Calculated properties

At the r²SCAN level, tetragonal Sr₂Rh₄PdSb₃ (P-4m2) shows an average DOS within approximately ±0.4 eV of the Fermi level of 0.697 states/eV per atom.